DFT results

According to PBEsol+DMFT, the Mn-Pt-Pd compound MnPtPd2 in P4/mmm has a largest lasting moment of a d shell in the paramagnet of 3.962 μB and a largest instantaneous moment of a d shell of 4.063 μB.